First-principles data

orthorhombic Al2 As6 Ga1 In3 [Pmm2, #25] by PET-OMAD-S (machine-learned potential) => volume 25.4 Å³ per atom